Simulation summary

Task: estimate the r2SCAN+rVV10 result for a Cl atom (in ClH2Si; bonded to Si) of reacted SiH2Cl2 (split into ClH2Si (on O) and Cl (on Mo)) on Mo(110) surface with a 1/2 ML (2×1) oxygen overlayer in threefold sites (surface coverage 0.89 nm⁻²) (remark: other products may be lower).
Answer: bond distance R(Cl–Si) 2.05 Å and z − z(top heavy atom of the adsorbate-free surface) 2.2 Å

Q: What does r2SCAN+rVV10 give for a Cl atom (bonded to Si and Co of the surface) of reacted TaCl5 (split into Cl3Ta (on Co and Si), Cl (on Si) and Cl (on Co and Si)) on CoSi2(111) (bare, Si-Co-Si termination) (surface coverage 0.91 nm⁻²) (remark: other products may be lower)?
A: The distance from adsorbate Cl to the bonded surface Si atom is 2.17 Å, the distance from adsorbate Cl to the bonded surface Co atom is 2.38 Å and the z − z(top heavy atom of the adsorbate-free surface) is 1.6 Å.

Q: What does r2SCAN+rVV10 give for a Cl atom (bonded to Si of the surface) of the adsorbed product of the step Si-H* + MoCl5 → Si-Cl* + MoHCl4 on H/Si(100)-(2×1) (1 ML, one H per dimer atom) (surface coverage 0.85 nm⁻²) (remark: the product may have lower forms)?
A: The distance from adsorbate Cl to the bonded surface Si atom is 2.08 Å and the z − z(top heavy atom of the adsorbate-free surface) is 1.9 Å.

Q: What does r2SCAN+rVV10 give for a Cl atom (bonded to Si of the surface) of reacted SiH3Cl (split into SiH3 (on Ni and Si) and Cl (on Si)) on clean (010) face of orthorhombic NiSi (Pnma, shortest axis b) (surface coverage 0.89 nm⁻²) (remark: the thin slab distorts; the surface is metastable, as it has a lower form; other products may be lower)?
A: The distance from adsorbate Cl to the bonded surface Si atom is 2.11 Å and the z − z(top heavy atom of the adsorbate-free surface) is 2.1 Å.

Task: estimate the r2SCAN+rVV10 result for a Cl atom (in C3H7Cl2Si; bonded to Si; one of 2 alike) of the adsorbed product of the step O-H* + Si(nPr)Cl3 → O-Si(nPr)Cl2* + HCl on amorphous SiO2 surface with OH at an areal density of 4.1 nm⁻² (surface coverage 0.69 nm⁻²) (remark: one small patch, and a learned potential made the glass; the surface is metastable, as it has a lower form; the product may have lower forms).
Answer: bond distance R(Cl–Si) 2.04 Å and z − z(top heavy atom of the adsorbate-free surface) 2.0 Å

Q: What does r2SCAN+rVV10 give for a Cl atom (bonded to Si, and to In of the surface) of intact adsorbed Si2Cl6 on amorphous InGaZnO4 surface with OH at an areal density of 6.9 nm⁻² (surface coverage 0.86 nm⁻²) (remark: one small patch, and a learned potential made the glass; the surface is metastable, as it has a lower form; at best metastable, as a reacted form is lower; a bond of the surface opens)?
A: The bond distance R(Cl–Si) is 2.22 Å, the distance from adsorbate Cl to the bonded surface In atom is 2.79 Å and the z − z(top heavy atom of the adsorbate-free surface) is 1.1 Å.

Task: estimate the r2SCAN+rVV10 result for a Cl atom (in Cl2Si; bonded to Si, and to Co of the surface) of reacted SiHCl3 (split into Cl2Si (on Co), H (on Co) and Cl (on Co)) on clean (0001) surface of cobalt (surface coverage 1.19 nm⁻²) (remark: other products may be lower).
Answer: bond distance R(Cl–Si) 2.17 Å, distance from adsorbate Cl to the bonded surface Co atom 2.54 Å and z − z(top heavy atom of the adsorbate-free surface) 2.6 Å

Task: estimate the r2SCAN+rVV10 result for a Cl atom (bonded to Si; accepting an H bond from O) of intact adsorbed SiHCl3 on amorphous Al2O3 with 7.2 OH per nm² (coverage 0.90 per nm²) (remark: one small patch, and a learned potential made the glass; the surface is metastable, as it has a lower form; at best metastable, as a reacted form is lower; a bond of the surface opens).
Answer: bond distance R(Cl–Si) 2.28 Å, H···acceptor distance of the hydrogen bond accepted from O 2.17 Å and z − z(top heavy atom of the adsorbate-free surface) 0.3 Å